## TaN(001)/a-Al2O3/TaN(001) (+4.8 O/nm²), Ta atom (bonded to 6 N at 2.15 to 2.27 Å; 4.4 Å into the electrode from the electrode's outer plane) in a stack
r²SCAN ΔSCF results
remark: atoms' shifts narrowly missed their lab check; one small model of the interface; the stack has a lower, rebuilt form
difference of the Ta 4f binding energy from that of gaseous TaF5 (the solid's counted from the Fermi level, and the gas's from the vacuum level): -11.69 eV
core-level Ta 4f binding-energy shift (relative to the mean line inside the electrode): 0.05 eV

## (33-64) twin boundary in TaN of WC structure type
DFT (r2SCAN) results
remark: not checked against measurements; a lower structure may exist
grain boundary energy: 3.596 J/m²
excess volume per area: 1.04 Å

## gas-phase reaction Co(hfac)2 → Co(hfac) + hfac, hfac: hexafluoroacetylacetonato
a collision-limit estimate on ωB97M(2)//PBE0-D3(BJ) results
remark: not checked against measurements
log10 of an upper bound on the high-pressure rate constant in s⁻¹ (200 °C): -26.7
log10 of an upper bound on the high-pressure rate constant in s⁻¹ (300 °C): -18.3
log10 of an upper bound on the high-pressure rate constant in s⁻¹ (400 °C): -12.4

## Ru(PhEt)(chd) adsorbed on Ru(0001) precovered with 10.1 H per nm², 1.59 nm² cell, PhEt: ethylbenzene, chd: 1,3-cyclohexadiene
rev-vdW-DF2 results
remark: the search may have missed a lower arrangement of the layer
shortest bond from adsorbate C to surface Ru: 2.23 Å
longest C-C bond length within the adsorbate: 1.54 Å
longest Ru-C bond length within the adsorbate: 2.33 Å

## AgAuZn2 (space group Fm-3m), r2SCAN structure
HSE06 + Boltzmann transport with a constant mean free path results
remark: the same calculation in r2SCAN missed its lab check
apparent carrier density from the size of the mean Hall coefficient at 295 K: 11.7 ×10²² cm⁻³
Hall mobility at 295 K per nm of mean free path: 0.625 cm²/(V s)

## the gas-phase dissociative ionization e⁻ + VOBr2 → VOBr + Br⁺ + 2 e⁻
PBE0-D3(BJ)//ωB97X-D3(BJ) results
remark: not checked against measurements
thermochemical threshold energy at 0 K: 15.11 eV

## amorphous HfO2 surface with an OH density of 6.7 nm⁻², HfI4 adsorbed on a full inhibitor layer of ethanol (bound by EtOH + OH* → C2H5O* + H2O; 5.9 per nm²), less one molecule per cell,, 1.19 nm² cell
transition-state theory on HSE06-D3(BJ)//r²SCAN+rVV10 results
remark: not checked against measurements; one patch of a glass that a learned potential made; with estimated vibrations
Arrhenius activation energy of molecular desorption (250 °C): 1.06 eV
log10 of the rate constant of molecular desorption in s⁻¹ (150 °C): 5.1
log10 of the rate constant of molecular desorption in s⁻¹ (250 °C): 7.6
log10 of the rate constant of molecular desorption in s⁻¹ (350 °C): 9.2

## V_O in amorphous In-Ga-O (In:Ga = 2:1 at. ratio), 180-atom sample no. 8, Fermi level at the conduction band minimum, against ½O2
hybrid DFT (HSE06) results
remark: a learned potential made the glass; not checked against measurements; the highest saddle's energy is only estimated
lowest formation energy plus long-range migration barrier (charge +2): 2.26 eV

## a free-standing (111) film of 5 cation layers cut from polar orthorhombic (Pca21) ZrO2, polar axis c, with 1 × (O replaced by N on the positive face and O replaced by F on the negative face) per 46 Å² cell
r²SCAN+rVV10 results
remark: not checked against measurements; the k-mesh can miss a band edge
ionisation energy (polarization's positive face): 6.68 eV
ionisation energy (polarization's negative face): 6.99 eV
electron affinity (polarization's positive face): 2.51 eV
electron affinity (polarization's negative face): 2.82 eV
computed band gap (counting any surface states): 4.17 eV

## N in place of one Al atom 5.5 Å below the Al-terminated γ-TiAl(110) surface, indices of the four-atom cell, N relaxes off the site
BEEF-vdW on rescaled rev-vdW-DF2 geometries results
remark: the same calculation in rev-vdW-DF2 missed its lab check on pure metals
substitution energy (N taken from gaseous NH3 minus 3/2 H2, Al returned to solid Al): 1.09 eV

## gas-phase dissociation SiH2(NMe2)2⁺ → SiH2(NMe2)⁺ + NMe2
ωB97M-V//ωB97X-D3(BJ) results
remark: not checked against measurements
dissociation energy at 0 K: 2.50 eV

## a-InGaZnO4 at a low density of 5.53 g/cm³, O atom (bonded to 1 In, 1 Ga and 1 Zn; 2.05 Å from the defect) at interstitial H (charge +1; as a hydroxyl; nearest metals Ga at 2.4 Å, In at 2.7 Å, Ga at 2.8 Å, Zn at 2.9 Å and In at 3.5 Å)
DFT (r2SCAN) results
remark: not checked against measurements; a learned potential made the glass; without the cell's charged background, about 0.2 eV higher per unit of positive charge; with the core hole its sign may differ
initial-state O 1s binding-energy shift (relative to its element's mean in the defect-free film): 0.04 eV
initial-state O 1s binding-energy shift (relative to the same atom without the defect): 0.12 eV

## ferroelectric Pca2_1 HfO2(001) film sandwiched between Pt(111) electrodes under short-circuit conditions, 8 cation planes thick, fcc Pt strained to fit the film, abrupt single-domain model, polarization counted from cubic fluorite, planes counted from the interface that the polarization points away from
r²SCAN+rVV10 results
remark: not checked against measurements; the electrode is strained by up to 6.2%; an electrode reconstructed
mean cation Bader charge in cation plane 7: 2.66 e
mean cation Bader charge in cation plane 8: 2.49 e

## Pca2₁ Hf0.5Zr0.5O2 with 12.5% Fe on cation sites, compensated by vacancies on 3.12% of O sites, stress-free, one quasi-random Hf14Zr14Fe4O62 cell
DFT (r2SCAN) results
remark: not checked against measurements
mean optical permittivity: 5.00

## SiO2(0001) (α-quartz, 9.7 geminal SiOH/nm²), ordered monolayer of the silanetriol C12H25F3O3Si (O-H* + R-Si(OH)3 → O-Si(OH)2R* + H2O, R = 12,12,12-trifluorododecyl), 3.25 molecules per nm², 2 per cell
BEEF-vdW on rev-vdW-DF2 geometries results
remark: not checked against measurements; the silanes aren't cross-linked
reaction energy per molecule (from the uncoated surface and the gas, negative if favourable): -1.11 eV

## diamond cubic silicon (space group Fd-3m, No. 227), B–Au defect pair (B_Si–Au_Si), charge +1, spin 1/2, about C3v symmetry, nucleus: B with 3 Si at 2.06 Å and 1 Au at 2.23 Å, part of the defect and with the most spin
hybrid DFT (HSE06) results
remark: sensitive to the k-mesh
quadrupole coupling eQVzz/h of ¹¹B: 0.80 MHz
field-gradient asymmetry η: 0.00
net spin on the atom (in its Voronoi cell): 0.290 electrons
net s spin on the atom (in its PAW sphere): 0.011 electrons
net p spin on the atom (in its PAW sphere): 0.141 electrons

## Ga2O3 in the amorphous state, O atom (bonded to 3 Ga; 3.44 Å from the defect) at an O vacancy holding one H (charge +1; as H on metal; the missing O was bonded to 3 Ga; nearest metals Ga at 1.7 Å, Ga at 1.8 Å, Ga at 2.4 Å, Ga at 3.0 Å and Ga at 3.1 Å)
HSE06 on r²SCAN geometries results
remark: such values missed their lab check; a learned potential made the glass; includes a lasting rearrangement of the glass
quadrupole coupling C_Q of ¹⁷O: 3.74 MHz

## gas-phase dissociation Fe(CO)3(NCMe) → Fe(CO)2(NCMe) + CO, NCMe: acetonitrile
ωB97M-V//ωB97X-D3(BJ) results
remark: not checked against measurements; a ground state's spin is unsure
bond dissociation energy at 0 K: 1.29 eV

## amorphous Ga-Zn mixed oxide with a molar Ga-to-Zn ratio of 1:2, O atom (neighbours Ga at 1.93 Å (which has 3 O), Zn at 1.99 Å (4 O), Zn at 2.00 Å (4 O), Zn at 2.08 Å (3 O); 2.46 Å from the defect) at an O vacancy holding one H (charge 0; as H on metal; the missing O was bonded to 1 Ga and 3 Zn; nearest metals Zn at 1.7 Å, Zn at 1.9 Å, Zn at 2.3 Å, Ga at 2.7 Å and Zn at 3.3 Å)
LAK on r²SCAN geometries results
remark: not checked against measurements; a learned potential made the glass; this form is never the stable one in HSE06
isotropic ¹⁷O hyperfine coupling: -70.2 MHz
principal ¹⁷O hyperfine value (smallest in size): -59.2 MHz
principal ¹⁷O hyperfine value (middle in size): -59.5 MHz
principal ¹⁷O hyperfine value (largest in size): -91.9 MHz

## BaPd (space group Cmcm, No. 63), r2SCAN structure, axes a < c < b
r²SCAN with spin–orbit coupling results
product ρλ of resistivity and mean free path (constant mean free path, along a): 148 ×10⁻¹⁶ Ω m²
product ρλ of resistivity and mean free path (constant mean free path, along b): 129 ×10⁻¹⁶ Ω m²
product ρλ of resistivity and mean free path (constant mean free path, along c): 68.4 ×10⁻¹⁶ Ω m²
product ρλ of resistivity and mean free path (constant mean free path, from the conductivity's mean over directions): 103 ×10⁻¹⁶ Ω m²

## In2O3(111) (bixbyite, initially clean) + 6.8 H(ads) per nm², 1.78 nm² cell
r²SCAN+rVV10 results
remark: a rebuilt layer, which a real surface needn't reach; electrons probably enter the slab's conduction band, so it's sensitive to the cell and method
mean Bader charge before the modification (surface In bonded to 1 H of the added atoms): 1.89 e
mean Bader charge after the modification (surface In bonded to 1 H of the added atoms): 1.71 e
mean length of the intact back bonds to O before the modification (surface In bonded to 1 H of the added atoms): 2.151 Å
mean length of the intact back bonds to O after the modification (surface In bonded to 1 H of the added atoms): 2.241 Å

## gas-phase dissociative attachment (e + Sc(OH)3 → OH + Sc(OH)2⁻)
CCSD(T)//ωB97X-D3(BJ) results
remark: not checked against measurements
thermochemical threshold energy at 0 K: 4.75 eV

## diamond-cubic germanium, interstitial Au, charge +1, no free-carrier scattering, 1e20 defects/cm³
PBEsol (partly with r²SCAN force constants) + T-matrix and Boltzmann transport results
remark: the same calculation in r2SCAN missed its lab check on dopants that give free carriers; the host's gap nearly or wholly closes in this functional; rough, as an atom is too loosely held to be harmonic; sensitive to a small gap between the defect's levels
lattice thermal conductivity at 200 K: 28.6 W/(m K)
lattice thermal conductivity at 400 K: 17.6 W/(m K)
lattice thermal conductivity at 600 K: 12.7 W/(m K)

## silicon dangling bond back-bonded to three oxygen atoms near the interface of SiO2 with Si0.75Ge0.25(001) coherently strained to Si, 3.6 Å into the amorphous SiO2 from interface 2, total charge 0, reaction: Si• + H2 → Si-H + H
LC-ωPBE results
remark: one path at one site in one model; the same calculation in HSE06 missed its lab check
energy of the initial state relative to the neutral dangling bond alone and H2 in the gas: 0.02 eV
energy of the transition state relative to the neutral dangling bond alone and H2 in the gas: 0.56 eV
reaction energy from separated reactants to separated products: 0.26 eV

## saddle point for the gas-phase MoO2F2 + CH3OH → MoO2(CH3O)F + HF protonolysis reaction, singlet path
ωB97X-D3(BJ) results
H-F distance (forming bond): 1.11 Å
H-F Mayer bond order (forming bond): 0.54

## Si32C16O48H32 model of organosilicate glass (SiCOH) in which one bridge in four is CH2, reaction Si-C + NH3 → Si-NH2 + H-C of one molecule with one Si-C bond, at one 1.84 Å bond picked for a low product, with the attacked Si bonded to 3 O and 1 C, and the leaving C to 2 H and 2 Si at angles of 106°, 111° and 117° to the bond
r²SCAN+rVV10 results
remark: the glass is a bond-switching model
zero-point correction to the energy of the molecule beside the bond before it reacts (relative to the free gas and the empty glass): 0.04 eV
zero-point correction to the transition-state energy (relative to the free gas and the empty glass): -0.01 eV
zero-point correction to the reaction energy (from the free gas and the empty glass): 0.07 eV

## transition-state structure for B diffusing into NiAl(110) (Al/Ni termination), 1.4 B atoms/nm², between its most stable site up to 2.15 Å deep and that 2.15 to 4.3 Å deep
rev-vdW-DF2 results
largest displacement of a host atom: 0.51 Å
strain energy of the host lattice: 1.39 eV

## clean TiN(100) surface, surface Ti atom (bonded to 5 N, and to N of the adsorbate; 0.1 Å below the adsorbate-free surface's top heavy atom; one of 2 alike) beside the adsorbed product of the step Hf(NMe2)4 → Hf(NMe2)3* + NMe2*, coverage 0.86 per nm²
PBEsol ΔSCF on r²SCAN+rVV10 geometries results
remark: its lab check passed, but had no case like this; the program warned about the relaxation's electronic state; the product may have lower forms
core-level Ti 2p3/2 binding-energy shift (relative to the substrate's own line): -0.07 eV

## C (space group Fd-3m), F on C's site, charge +1, no free-carrier scattering, 1e20 defects/cm³
PBEsol (partly with r²SCAN force constants) + T-matrix and Boltzmann transport results
remark: the same calculation in r2SCAN missed its lab check on dopants that give free carriers; from a small supercell, whose images affect the defect strongly
lattice thermal conductivity at 300 K (free paths limited by boundaries to 20 nm): 65.4 W/(m K)
lattice thermal conductivity at 300 K (free paths limited by boundaries to 100 nm): 179 W/(m K)
lattice thermal conductivity at 300 K (free paths limited by boundaries to 1000 nm): 354 W/(m K)

## (110)Si/SiO2 structure, O atom (bonded to 2 Si at 1.61 to 1.64 Å with an angle of 137°; 2.6 Å from the defect's centre; 5.4 Å into the amorphous SiO2 from the interface) at an O vacancy (charge 0; 4.7 Å into the amorphous SiO2 from the interface) in a stack
hybrid DFT (HSE06) results
remark: one small model of the interface
intrinsic-atomic-orbital (IAO) charge of O (ground state): -0.92 e

## gaseous Nb(O)Me, name: methyloxoniobium
ωB97X-D3(BJ) results
zero-point energy: 1.006 eV
lowest harmonic wavenumber: 136 cm-1
highest harmonic wavenumber: 3146 cm-1

## Sc-doped wurtzite Zn0.67Mg0.33O with Sc on 4.17% of cation sites and charge-compensating vacancies on 2.08% of cation sites, stress-free, one quasi-random Zn29Mg16Sc2O48 cell
r²SCAN+rVV10 results
effective coordination number of Zn: 4.0
mean bond length of Zn: 1.970 Å
effective coordination number of Mg: 4.0
mean bond length of Mg: 1.966 Å
effective coordination number of Sc: 4.1
mean bond length of Sc: 2.013 Å